DFT results

* Tc$_{5}$CrTi$_{4}$ [P4/mmm, no. 123]: DFT (r2SCAN) volume 14.4 Å³/atom